First-principles data

With r2SCAN+D3(BJ), we obtain for a sheet of AlB3N2P2 in Cm (2 layers) a cleavage energy E$_{cl}$ of 0.39 J m-2.